At the r2SCAN ΔSCF on r2SCAN+rVV10 geometries level, a surface Ru atom (bonded to 6 Al and 4 Ru, and to O of the adsorbate; level with the adsorbate-free surface's top heavy atom) beside intact adsorbed phenol on clean RuAl(110) surface (surface coverage 1.00 nm⁻²) (remark: its lab check passed, but had no case like this; its calibration, in a metal, may not carry over) shows a core-level Ru 3d5/2 binding energy (from the Fermi level, calibrated to one measured line) of 278.60 eV.

At the PBEsol ΔSCF on r2SCAN+rVV10 geometries level, a Ru atom (bonded to 5 O, and to 2 Mo of the surface) of intact adsorbed Ru(acac)3 on uncovered (110) face of molybdenum (surface coverage 0.65 nm⁻²) (remark: its lab check passed, but had no case like this; partly dissociated, with a bond stretched by over 18%; its calibration, in a metal, may not carry over; at best metastable, as a reacted form is lower; less sure for a transition metal in a compound) shows a core-level Ru 3d5/2 binding energy (from the Fermi level, calibrated to one measured line) of 280.23 eV.

According to r2SCAN ΔSCF on r2SCAN+rVV10 geometries, a surface Ru atom (bonded to 9 Ru, and to N of the adsorbate; 0.1 Å above the adsorbate-free surface's top heavy atom) beside intact adsorbed HNEt2 on uncovered (0001) face of ruthenium (surface coverage 0.99 nm⁻²) (remark: its lab check passed, but had no case like this) has a core-level Ru 3d5/2 binding energy (from the Fermi level, calibrated to one measured line) of 279.82 eV, a core-level Ru 3d5/2 binding-energy shift (relative to the substrate's own line) of -0.18 eV, an initial-state part of the Ru 3d5/2 shift (relative to the substrate's own line) of -0.15 eV and a final-state (screening) part of the Ru 3d5/2 shift (relative to the substrate's own line) of -0.03 eV.